DFT results

MACE-MPA-0 (machine-learned potential) predicts that BeMgSe2 (P-4m2, No. 115) has a K0 of 58 GPa. GGA-PBEsol predicts that MgLu2N (P63/mmc, No. 194) has a calculated band gap of 0.00 eV. BEEF-vdW gives VNO5 (P4/nmm, No. 129) an electron effective mass of 2.87 mₑ. HSE06+D3(BJ) gives ordered ZnSi0.5Ge0.5Se3 (R3, No. 146) (-1.5% uniaxial strain along [0001]) a cell volume per atom of 20.4 Å³ per atom. PET-MAD-S 1.6+D3(BJ) (machine-learned potential) predicts that InBN2 (P-4m2) has a formation energy per atom of -0.14 eV atom⁻¹. vdW-DF2 gives Ti2CSn (R-3m) a calculated band gap of 0.00 eV. r²SCAN gives Ca2AsF (Pmmn) a harmonic mean of the directional hole effective masses of 0.365 mₑ and a maximum zone-centre phonon frequency ω_max of the modelled cell of 327.2 cm^-1. PET-OMAD-S (machine-learned potential) gives Y2Sc2CSb2 (I4/mmm) a C44 of 25.14 GPa, a polycrystalline Poisson's ratio ν (Hill average) of 0.260, an aggregate compressional wave velocity VP of 4.868 km/s, a speed of sound (shear waves, polycrystal) of 2.771 km/s and a Debye temperature derived from elastic moduli of 327.9 K. rVV10 predicts that MoVSe4 (P-6m2, No. 187) (on the lattice of MoVS4) has a magnetic moment per atom of 0.13 Bohr magnetons per atom. r²SCAN gives Sc3Sb2Se (Immm) a minimum optical phonon frequency ω_min at the Γ point (imaginary modes negative) of 71.44 cm^-1. BEEF-vdW gives YCo2Ge2 (I4/mmm) an average DOS within approximately ±0.2 eV of the Fermi level of 0.698 states/eV per atom. PET-MAD-S 1.6 (machine-learned potential) predicts that ordered Ge2.5Si1.5C (R3m, No. 160) has a minimum optical phonon frequency ω_min at the Γ point (imaginary modes negative) of 52.41 cm^-1. r²SCAN gives MgPb4Se5 (R3m) a density of 5.818 g/cc, a mean nearest-neighbour distance of 2.785 Å, a unit cell dimension a of 4.247 Å, a lattice constant c of 68.41 Å and an average Pb-site bond length (4 nearest neighbors) of 2.991 Å. GGA-PBEsol gives NiAs-type SnCu (+1.2% biaxial strain in the (10-10) plane) a minimum optical phonon frequency ω_min at the Γ point (imaginary modes negative) of 112.0 cm^-1. SevenNet-l3i5 (machine-learned potential) predicts that Ba2MoZnN (P4/mmm) has a formation energy per atom of -0.02 eV atom⁻¹. r²SCAN gives beta-tungsten disilicide (+1% uniaxial strain along [1-100], other dimensions held) a minimum optical phonon frequency ω_min at the Γ point (imaginary modes negative) of 158.0 cm^-1.